We ran ωB97X-D3(BJ) on the gas-phase proton-transfer reaction Ta(CH3O)Br4 + CH3OH → Ta(CH3O)2Br3 + HBr and found that its new Ta–O bond length in the first product is 1.86 Å, its Ta–O Mayer bond order in the first product (new bond) is 1.23, its q_Hirshfeld(Ta) in product 1 is 0.62 e, its length of the newly formed H–Br bond in the second product is 1.42 Å and its MBO of the newly formed H–Br bond in product 2 is 0.99.
When the second transition state (TS2) on the pathway in which HF2⁻ attacks TaO(OH)2-OTaO(OH)2 (a cluster representing Ta2O5) in water and breaks its Ta–O bond (3 further explicit waters, etchant at 1 mol/L, a path on which the metal first binds the new group; at this point: H transfer) is calculated with B3LYP-D4/C-PCM, the length of the Ta–O bond to the leaving group is 2.030 Å and the magnitude of the imaginary frequency ν‡ is 254 cm⁻¹.